LaPS [Pnma, no. 62] was studied in r2SCAN, where its formation enthalpy equals -1.90 eV atom⁻¹.

Within HSE06, infinite-layer SrFeO<sub>2</sub> is found to have a theoretical E<sub>g</sub>^dir of 2.09 eV.